crystal; space group; system; functional; result
HfTiSe2Te2; P-3m1; +1.5% uniaxial deformation along [11-20]; DFT-LDA; atomic volume 23.4 Å³/atom
ordered Rb0.5K1.5O; P-4m2; -; r2SCAN meta-GGA; mh* (harmonic average over directions) 3.561 m_e
CsZn4BiAs2; P4/mmm; external pressure of 0.5 GPa; optB88-vdW; atomic volume 25.4 Å³/atom
VW2CN2; Amm2; -; DFT (PBEsol); "electronic density of states near the Fermi level (within about 0.2 eV) 0.346 states/eV per atom; VRH shear modulus G 250.6 GPa; Hill-averaged Young's modulus 616.8 GPa; isotropically averaged Drude plasma energy 4.377 eV; ⟨ρλ⟩ (orientational average) 11.94 10⁻¹⁶ Ω m²; VRH Poisson's ratio 0.231"